Computed values

Within r2SCAN+rVV10, the band of the umbrella of CH3 bonded to O (mixed with the antisymmetric deformation of CH3 bonded to O; 3 modes per cell) at the reacting site after the step Si-H* + Si(nPr)(OMe)3 → Si-Si(nPr)(OMe)2* + MeOH on (2×1)-reconstructed Si(100) surface with each dimer atom capped by a single H (1.2 nm² supercell) (remark: the product may have lower forms) is found to have a harmonic wavenumber of the band's lowest mode of 1459 cm-1 and a harmonic wavenumber of the band's highest mode of 1467 cm-1.
Within r2SCAN+rVV10, the band of the antisymmetric deformation of GeH3 bonded to Ge (2 modes per cell) at the reacting site before the step GeH3* → GeH* + H2(g) (at two bonded surface atoms (Ge-GeH3 and Ge-H)) on Ge(110) slab with H atoms on the remaining surface sites (1.4 nm² supercell) is found to have a harmonic wavenumber of the band's lowest mode of 873 cm-1 and a harmonic wavenumber of the band's highest mode of 879 cm-1.
Within r2SCAN+rVV10, the band of the Mo-Cl stretch of Cl bonded to Mo (mixed with the skeletal bend at Si bonded to four O; skeletal bend at Mo bonded to four Cl and two O; 2 modes per cell) at the reacting site before the step O-H* + O-MoCl4* → (O)2MoCl3* + HCl (earlier: MoCl5 binds at O-H and loses Cl as HCl) on amorphous SiO2 with 4.1 OH per nm² (1.5 nm² cell) (remark: such values missed their lab check in r2SCAN+rVV10; one small patch, and a learned potential made the glass; less sure, as it couples to atoms that were held) is found to have a harmonic wavenumber of the band's lowest mode of 414 cm-1 and a harmonic wavenumber of the band's highest mode of 426 cm-1.
Within r2SCAN+rVV10, the band of the rock of CH3 bonded to C (the lower in wavenumber of 2 such; 2 modes per cell) at the reacting site after the step O-H* + Hf(MeCp)2Me(OMe) → O-Hf(MeCp)2(OMe)* + CH4 on hydroxylated α-Al2O3(0001), with 15.3 bridging OH per nm² (1.4 nm² cell) (remark: such values missed their lab check in r2SCAN+rVV10; the product may have lower forms) is found to have a harmonic wavenumber of the band's lowest mode of 985 cm-1 and a harmonic wavenumber of the band's highest mode of 991 cm-1.
Within r2SCAN+rVV10, the band of the bend of GaH bonded to three N (9 modes per cell) on GaN(0001), with H on three in four of the top Ga atoms (1.0 nm² supercell) (remark: the slab has an unscreened polarization field) is found to have a harmonic wavenumber of the band's lowest mode of 544 cm-1 and a harmonic wavenumber of the band's highest mode of 576 cm-1.
The band of the rock of CH3 bonded to Si (mixed with the antisymmetric Si-C stretch of CH3 bonded to Si; the 3rd highest in wavenumber of 3 such; 3 modes per cell) at the reacting site after the step O-H* + SiMe3Cl → O-SiMe3* + HCl on hydroxyl-terminated monoclinic HfO2(-111) with 2.3 terminal and 2.3 bridged OH per nm² (1.3 nm² supercell) was studied in r2SCAN+rVV10 (remark: such values missed their lab check in r2SCAN+rVV10; the product may have lower forms), where its harmonic wavenumber of the band's lowest mode equals 671 cm-1 and its harmonic wavenumber of the band's highest mode equals 691 cm-1.
The band of the antisymmetric C-H stretch of CH3 bonded to C (6 modes per cell) at the reacting site after the step N-H* + Hf(NEtMe)4 → N-Hf(NEtMe)3* + HNEtMe on β-Si3N4(0001) covered with NH2 (6.0 nm⁻²) and NH (6.0 nm⁻²) (1.5 nm² supercell) was studied in r2SCAN+rVV10 (remark: such values missed their lab check in r2SCAN+rVV10; the product may have lower forms), where its harmonic wavenumber of the band's lowest mode equals 3073 cm-1, its harmonic wavenumber of the band's highest mode equals 3102 cm-1, its harmonic wavenumber (as seen by a field normal to the surface) equals 3094 cm-1 and its harmonic wavenumber (as seen by a field parallel to the surface) equals 3084 cm-1.
The band of the bend of GeH bonded to Ge and two Si (2 modes per cell) at the reacting site before the step Si-H* + HfCl4 → Si-HfCl3* + HCl on H/Si0.5Ge0.5(100)-(2×1) with two H per dimer (one on each atom) (1.2 nm² supercell) was studied in r2SCAN+rVV10 (remark: one random arrangement of the alloy), where its harmonic wavenumber of the band's lowest mode equals 555 cm-1 and its harmonic wavenumber of the band's highest mode equals 567 cm-1.
Within r2SCAN+rVV10, the band of the Al-N stretch of NH2 bonded to Al (mixed with the motion of the slab's own bonds; 2 modes per cell) at the reacting site before the step N-H* + SiMe3(NMe2) → N-SiMe3* + HNMe2 on AlN(10-10) surface with each top-layer Al capped by one NH2 and each top-layer N by one H (0.9 nm² supercell) is found to have a harmonic wavenumber of the band's lowest mode of 715 cm-1, a harmonic wavenumber of the band's highest mode of 737 cm-1, a harmonic wavenumber (as seen by a field normal to the surface) of 737 cm-1 and a harmonic wavenumber (as seen by a field parallel to the surface) of 730 cm-1.
Within r2SCAN+rVV10, the band of the antisymmetric C-H stretch of CH3 bonded to Si (6 modes per cell) at the reacting site after the step Si-H* + SiMe3(NMe2) → Si-SiMe3* + HNMe2 on 4H-SiC(0001), with one H on each top Si atom (1.0 nm² cell) (remark: the product may have lower forms) is found to have a harmonic wavenumber of the band's lowest mode of 3094 cm-1 and a harmonic wavenumber of the band's highest mode of 3130 cm-1.
Within r2SCAN+rVV10, the band of the bend of SiH bonded to Ge and two Si (2 modes per cell) at the reacting site after the step Si2H6(g) → Si2H5* + H* (at the two atoms of one dimer (bare Si and bare Si)) on clean Si0.75Ge0.25(001)-2×1 (2.4 nm² supercell) (remark: the product may have lower forms) is found to have a harmonic wavenumber of the band's lowest mode of 610 cm-1 and a harmonic wavenumber of the band's highest mode of 622 cm-1.